With RPBE + harmonic transition-state theory on rescaled r²SCAN geometries and vibrations, we obtain for interstitial B diffusion in hexagonal tungsten monocarbide (WC) (space group P-6m2, hexagonal) (B replacing and ejecting C, fastest direction in the (001) plane, under 1 bar B2H6 + 1 bar H2, assuming dilute solution and no compound) (remark: not checked against measurements; a lower path may have been missed; beyond the dilute limit, so only a formal value) a log₁₀[Φ/(atoms m⁻¹ s⁻¹)] at 400 °C of -9.7 and a log₁₀[Φ/(atoms m⁻¹ s⁻¹)] at 800 °C of 4.3.
Calculations on interstitial Ar diffusion in cubic gold dialuminide (AuAl2) (space group Fm-3m, cubic) (Ar takes an Al lattice site and ejects that atom along the path, under 1 bar of Ar gas, ideal dilute solution with no compound formed) with PBEsol + harmonic transition-state theory on rescaled r²SCAN geometries and vibrations (remark: not checked against measurements; one saddle of the network is mostly a move of host atoms, with an assumed prefactor) yield a log₁₀[Φ/(atoms m⁻¹ s⁻¹)] at 100 °C of -70.2, a log₁₀[Φ/(atoms m⁻¹ s⁻¹)] at 400 °C of -31.5 and a log₁₀[Φ/(atoms m⁻¹ s⁻¹)] at 800 °C of -13.4.
With PBEsol + harmonic transition-state theory on rescaled r²SCAN geometries and vibrations, we obtain for interstitial P diffusion in orthorhombic nickel monosilicide (NiSi) (space group Pnma, orthorhombic) (P on the Si site with that atom kicked out in the ground state, along the fastest diffusion direction, [010], PH3 and H2 at 1 bar each, assuming a dilute solution and no compound formation) (remark: not checked against measurements; the lowest interstitial has a host atom off its site, which may take a high barrier to reach; in the undisturbed crystal it would dissolve less, bind to vacancies much more strongly and perhaps move faster; one saddle of the network is mostly a move of host atoms, with an assumed prefactor; reaching this path from the most stable site may cost more) a log₁₀[Φ/(atoms m⁻¹ s⁻¹)] at 100 °C of -29.8, a log₁₀[Φ/(atoms m⁻¹ s⁻¹)] at 400 °C of -6.5 and a log₁₀[Φ/(atoms m⁻¹ s⁻¹)] at 800 °C of 4.4.
Calculations on interstitial Br diffusion in cubic cobalt metal (Co) (space group Fm-3m, cubic) (ferromagnetic, on the way Br takes a site of Co and pushes that atom out, under 1 bar of Br2, as if the solution stayed dilute and no compound formed) with RPBE + harmonic transition-state theory (remark: not checked against measurements; the small cell strains the interstitial, raising its energy; the small cell strains the saddle, raising its energy; one saddle of the network is mostly a move of host atoms, with an assumed prefactor) yield a log₁₀[Φ/(atoms m⁻¹ s⁻¹)] at 100 °C of -73.5, a log₁₀[Φ/(atoms m⁻¹ s⁻¹)] at 400 °C of -32.4 and a log₁₀[Φ/(atoms m⁻¹ s⁻¹)] at 800 °C of -13.2.
With PBEsol + harmonic transition-state theory on rescaled r²SCAN geometries and vibrations, we obtain for interstitial N diffusion in orthorhombic molybdenum hemicarbide (Mo2C) (space group Pbcn, orthorhombic) (N on the C site with that atom kicked out in the ground state, along the fastest diffusion direction, [001], NH3 and H2 at 1 bar each, assuming a dilute solution and no compound formation) (remark: not checked against measurements; the lowest interstitial has a host atom off its site, which may take a high barrier to reach; in the undisturbed crystal it would dissolve less, bind to vacancies more strongly and perhaps move faster; one saddle of the network is mostly a move of host atoms, with an assumed prefactor; reaching this path from the most stable site may cost more) a log₁₀[Φ/(atoms m⁻¹ s⁻¹)] at 100 °C of -16.2, a log₁₀[Φ/(atoms m⁻¹ s⁻¹)] at 400 °C of 1.6 and a log₁₀[Φ/(atoms m⁻¹ s⁻¹)] at 800 °C of 10.0.